According to r2SCAN, neutral arsenic on the phosphorus site (site 2 of 3) in Ga6P5As (P2) (24-atom cell) has an average outward breathing displacement of the defect's nearest neighbours of 0.057 Å and a largest displacement of a host atom of 0.058 Å.
At the LDA level, iridium replacing niobium in 2H-NbS2 (1 in 8) (remark: doubtful: the cells may differ in a second way, such as a distortion that only some of them made, so their differences needn't come from the stated change) shows an electronic DOS in a window of about ±0.4 eV centered on the Fermi energy of 0.404 states/eV per atom.